## CdZnGeO4 [I212121], Si substituting for Ge, 1 in 4
hybrid DFT (HSE06) results
remark: doubtful: it includes the strain energy of another functional's geometry
energy of substitution: -3.47 eV

## Ge₁₀Mo₄W [No. 69], germanium-site silicon (next to 5 Ge, 2 Mo and 3 W), sublattice concentration 1/30
DFT (r2SCAN) results
density of states within about 0.4 eV of the Fermi energy: 0.203 states/eV per atom

## Ti2Mo2S7Te [P3m1], neutral Te-on-S antisite (site 6 of 7), 36-atom cell
v2-sregTM results
remark: doubtful
total spin magnetic moment of the cell: 2.189 Bohr magnetons

## Co₄Pd₃ [No. 156], palladium-site cadmium (site 1 of 6), 16.7% Cd substitution
DFT (LDA) results
density of states within about 0.4 eV of the Fermi energy: 1.156 states/eV per atom
electron spin polarization in an energy window around EF: -60.86 %
total spin magnetic moment of the cell: 15.25 Bohr magnetons
maximum site-projected spin moment: 1.914 Bohr magnetons

## Ag₃AuS₄Sn₂Te₂ [No. 1]
PET-OMAD-S+D3(BJ) (machine-learned potential) results
elastic Debye temperature θD: 142.1 K

## AlCu₂InO₄ [No. 51], neutral copper-on-indium antisite defect, simulation box of 32 atoms
DFT-PBEsol results
remark: doubtful: the moment doesn't fit the electron count, so bands are partly filled on this k-mesh
calculated maximum bandgap in the neighbourhood of the Fermi energy: 0.453 eV
calculated ε(lowest unoccupied) − ε(highest occupied): 0.000 eV

## F₃KSn (101̄1) [No. 148], 16.0 Å thick film
hybrid DFT (HSE06) results
calculated direct gap Eg,dir: 4.676 eV

## Al₂O₃ (100) [No. 36], 9.7 Å thick film
DFT (r2SCAN) results
electron affinity (EA): 6.02 eV
measured: Al2O3 (phase not stated): electron affinity 1.35 eV

## Ga2SiS [I-42d]
HISS results
calculated maximum bandgap in the neighbourhood of the Fermi energy: 2.320 eV
calculated ε(lowest unoccupied) − ε(highest occupied): 2.320 eV

## V4GeSiN2 [P-6m2], (11-20) surface, 7.3 Å film
DFT (r2SCAN) results
surface energy γ: 1.98 J m-2

## AgCaS₃Y (001) [No. 11], 8.8 Å thick film
DFT (LDA) results
electron affinity (EA): 4.15 eV

## YbBr2 [Pbca]
HLE17 results
remark: doubtful: the pseudopotential, basis or grid may have caused an error; 4f levels left out
calculated electronic band gap: 5.39 eV

## Au₂Pd (101̄1) [No. 166], 3.7 Å thick film
SG4 results
density of states within about 0.2 eV of the Fermi energy: 0.711 states/eV per atom

## Bi₂Mg₆N (111) [No. 225], 15.6 Å thick film
DFT-PBEsol results
surface energy γ: 0.58 J m-2

## KLiTe₂Zn [No. 12]
DFT (r2SCAN) results
average volume per atom: 29.9 Å^3/atom

## Ti2Te3 [R-3], As substituting for Te, 1 in 18
DFT (LDA) results
density of states within about 0.4 eV of the Fermi energy: 0.799 states/eV per atom

## RuNi4 [I4/m], neutral Ni vacancy, 30-atom cell, Ru-rich
optB88-vdW results
remark: doubtful: it includes the strain energy of another functional's geometry
defect formation enthalpy ΔHf: 1.53 eV

## AlGeIr₂Mn₂Ti₂ [No. 115], neutral iridium-on-germanium antisite defect, simulation box of 32 atoms
DFT (r2SCAN) results
average outward displacement of the defect's nearest neighbors: 0.019 Å
maximum displacement of a host atom from its unrelaxed position: 0.082 Å

## NiO₆SrTe (112̄0) [No. 149], 5.0 Å thick film
hybrid DFT (HSE06) results
net spin moment: 0.22 μB/atom

## CdHg₂S₅Zn₂ [No. 160]
hybrid DFT (HSE06) results
average volume per atom: 23.4 Å^3/atom

## Cd₃HgSeTe₃ (010) [No. 8], 11.3 Å thick film
hybrid DFT (HSE06) results
valence band maximum below the vacuum level: 5.74 eV

## AuMg₃ [No. 157], gold-site silver, sublattice concentration 1/18
DFT (r2SCAN) results
remark: doubtful: it includes the strain energy of another functional's geometry
energy of substitution: 1.29 eV

## Y3Ru2Zn [P4/mmm], (110) surface, 4.8 Å film
DFT (r2SCAN) results
⟨dNN⟩: 2.677 Å
film thickness (nucleus to nucleus): 2.755 Å
smallest interatomic separation: 2.596 Å

## CaO₃Sn [No. 63]
hybrid DFT (HSE06) results
calculated electronic band gap: 4.38 eV
measured: CaO3Sn (orthorhombic perovskite, Pnma): band gap 4.4 eV